First-principles data

GaInAg2Y4 (R-3m), neutral Y vacancy (14-fold site), 32-atom cell, from the pure elements
functional: PET-OMAD-S (machine-learned potential)
formation energy: 1.96 eV